DFT results

gaseous TiCpH, name: (cyclopentadienyl)hydridotitanium; ωB97M-V//ωB97X-D3(BJ) (remark: not checked against measurements); vertical ionization energy: 6.68 eV; adiabatic ionization energy: 6.61 eV; vertical electron affinity: 0.09 eV
Ir(CH₂CHCH₂)(CO)₃* fragmentation step giving Ir(CH₂CHCH₂)(CO)₂* + CO* on an Ir(111) slab; harmonic transition-state theory on optB88-vdW//rev-vdW-DF2 (remark: the same calculation in rev-vdW-DF2 missed its lab check on barriers; it probably has a faster way to split); log10 of the backward rate constant in s⁻¹ (300 °C, per site at unit coverages): 4.6; log10 of the reaction probability per collision from the gas (300 °C): 0.0
β-Ga2O3 in C2/m, Hg on Ga's site, on the Ga site with 6 O neighbours at a mean 2.00 Å, net spin 1 μB at charge 0 and 0 μB at charge -1; HSE06; mass-weighted displacement ΔQ between the charge states (0/-1): 3.15 amu^½ Å; largest displacement of an atom between the charge states (0/-1): 0.19 Å
SnH₃Cl → SnH₃ + Cl (gas phase); r²SCAN-D4//ωB97X-D3(BJ) (remark: not checked against measurements); bond dissociation energy at 0 K: 3.91 eV
Pca2₁ Hf₀.₅Zr₀.₅O₂ with Lu on 12.5% and Ta on 12.5% of the cation sites, fully relaxed, one Hf₁₂Zr₁₂Lu₄Ta₄O₆₄ special quasirandom structure (SQS), single-domain, x_1 along the long axis and x_3 along P, with P referenced to fluorite; LDA (remark: not checked against measurements); piezoelectric constant d33: -3.0 pm/V; piezoelectric constant d31: -1.7 pm/V; piezoelectric constant d32: -2.0 pm/V; piezoelectric constant d15: -2.0 pm/V; piezoelectric constant d24: 8.4 pm/V; piezoelectric constant d33,f of a clamped film (along c): -4.26 pm/V
the gas-phase dissociative electron attachment e⁻ + SiMe3(OiPr) → SiMe3⁻ + OiPr; ωB97M-V//ωB97X-D3(BJ) (remark: not checked against measurements); thermochemical threshold energy at 0 K: 4.24 eV
vitreous Si₂N₂O, reaction Si-N + H2O → Si-OH + H-N of one molecule with one Si-N bond, minimum over the sampled bonds of this type; r²SCAN on r²SCAN+rVV10 geometries (remark: barely checked against measurements; a learned potential made the glass; probably about 0.2 eV too low, to judge by coupled cluster on molecules); transition-state energy (relative to the free gas and the empty glass): 0.17 eV
gas-phase reaction Hf(CH3)2Cp2 + C6H5OH → Hf(OC6H5)(CH3)2Cp + CpH, second reactant: a molecular model of a phenolic hydroxyl; surface modeled: an oxidised carbon mask, or a resist; transition-state theory with Eckart tunneling on ωB97M-V//ωB97X-D3(BJ) (remark: not checked against measurements; part of the path wasn't followed, so the barrier may be higher); log10 of the rate constant in cm³ molecule⁻¹ s⁻¹ (100 °C, high-pressure limit): -25.8; log10 of the rate constant in cm³ molecule⁻¹ s⁻¹ (200 °C, high-pressure limit): -23.8; log10 of the rate constant in cm³ molecule⁻¹ s⁻¹ (300 °C, high-pressure limit): -22.5; log10 of the rate constant in cm³ molecule⁻¹ s⁻¹ (400 °C, high-pressure limit): -21.5
Ru(0001), with a quarter layer of O in hcp hollows (2×2), surface Ru atom (bonded to H and 9 Ru; 1.2 Å below the adsorbate-free surface's top heavy atom; one of 2 alike) beside intact adsorbed SiMe3(NEt2), coverage 0.99 per nm²; RPBE ΔSCF on r²SCAN+rVV10 geometries (remark: its lab check passed, but had no case like this); core-level Ru 3d5/2 binding energy (from the Fermi level, calibrated to one measured line): 279.57 eV; core-level Ru 3d5/2 binding-energy shift (relative to the substrate's own line): -0.43 eV
isolated neutral Na–Ag atom pair, different orbitals for different spins, lowest state found; scalar-relativistic Hartree-Fock (remark: unlike r2SCAN's); net number of unpaired spins (1.1 Å apart): 2
amorphous InGaZnO4 (cooled at 3 K/ps), Zn atom (bonded to 5 O; to 4 O without the defect; 2.47 Å from the defect) at interstitial H (charge -1; as a hydroxyl; nearest metals Ga at 2.4 Å, Ga at 2.4 Å, Zn at 2.5 Å, In at 3.1 Å and In at 3.2 Å); r²SCAN (remark: such values missed their lab check; a learned potential made the glass; metals trap two of the electrons, and in HSE06 such forms are almost never as stable as charge +1; includes a lasting rearrangement of the glass); quadrupole coupling C_Q of ⁶⁷Zn: 15.4 MHz; field-gradient asymmetry η: 0.25
Bi adatom on a free-standing 1H-MoS₂ monolayer with a V_S2 column vacancy (top and bottom S of the same column missing); RPBE on r²SCAN+rVV10 geometries (remark: the same calculation in r2SCAN+rVV10 missed its lab check); binding energy (at its deepest site, against the free atom, positive if bound): 1.77 eV; energy relative to the free atom (at the transition state for passing through): 3.15 eV; energy relative to an adatom on the pristine sheet (at its deepest site): -1.82 eV; energy relative to an adatom on the pristine sheet (at the transition state for passing through): 3.09 eV